Simulation summary

anatase titanium(IV) oxide, cobalt replacing titanium, total spin moment of 3 μB in the +2 charge state and 2 μB in the +1 charge state, with a metastable structure in the +1 charge state / DD-r2SCAN (remark: the same atoms are lower as another defect; the spin is unsure; the host also self-traps holes; such values missed their lab check) / vertical emission energy if radiative (hole capture at charge +1): 0.35 eV / vertical photoionization energy (hole release from charge +2): 1.87 eV